r2SCAN run on amorphous Ga-Zn oxide (Ga:Zn = 1:5), interstitial H (charge +1) (remark: not checked against measurements; a learned potential made the glass; with the core hole its sign may differ; some sites include a lasting rearrangement of the glass) finished: 1σ spread of the initial-state O 1s core-level shift over 28 defect sites, each averaged over O within 4 Å of the defect excluding hydroxyl O, referenced to the same atoms without the defect = 0.08 eV
r2SCAN run on amorphous indium-gallium oxide (2:1 In:Ga), O vacancy (charge +2) (remark: not checked against measurements; a learned potential made the glass; with the core hole its sign may differ; some sites aren't minima in HSE06; some sites include a lasting rearrangement of the glass) finished: 1σ of ΔE_B(O 1s, initial state) over 35 sites, each averaged over O within 4 Å of the defect, referenced to those atoms without the defect = 0.12 eV
r2SCAN run on low-density a-InGaZnO4 model with ρ = 4.75 g·cm⁻³, interstitial H (charge +1) (remark: not checked against measurements; a learned potential made the glass; with the core hole its sign may differ; some sites aren't minima in HSE06; some sites include a lasting rearrangement of the glass) finished: 1σ spread of the initial-state O 1s core-level shift over 33 defect sites, each averaged over O within 4 Å of the defect excluding hydroxyl O, referenced to the same atoms without the defect = 0.12 eV